First-principles data

crystal; symmetry; system; method; work function φ [eV]; measured
hcp Co; P6₃/mmc; (202̄1)-oriented surface; r2SCAN meta-GGA; 4.70; Co (hcp, P63/mmc): work function = 5 eV
HfTiC; P63/mmc; (10-10) surface; DFT (PBEsol); 4.07; -
Pd3IrTe4; P-3m1; (10-10) surface; r2SCAN meta-GGA; 4.93; -
Ga₃Zr₈Si₅Te₈; P4̄m2; (001)-oriented surface; r2SCAN meta-GGA; 4.89; -
SrSn2Bi; Cmcm; (041) surface; r²SCAN+rVV10; 3.89; -
Mn₃B; Cmcm; (023)-oriented surface; r2SCAN meta-GGA; 4.57; -
rock salt NbC; Fm3̄m; (100)-oriented surface; r²SCAN+rVV10; 3.73; NbC (Fm-3m): work function = 3.8 eV
ZrRuB; Pmma; (210)-oriented surface; r2SCAN meta-GGA; 3.47; -